DFT results

crystal; case; theory; remark; defect formation energy at the boundary minus that of the same defect in bulk CoSi2 [eV]
diffusion of the Si self-interstitial along the Σ5 (310)[001] symmetric tilt grain boundary in fluorite CoSi2; -; RPBE; "not checked against measurements; the defect's lowest form includes an antisite, and might come apart"; -1.05
diffusion of the Si self-interstitial along the coincidence interface of Si-terminated CoSi2(111) with Ru(0001); 7:13 coincidence cell, rotation angle 5.2°, Ru strained by 2% and 2%; PBEsol; "the same calculation in r2SCAN missed its lab check; an idealized interface; metastable, as the host can rebuild around the defect; the defect's lowest form includes an antisite, and might come apart"; -1.46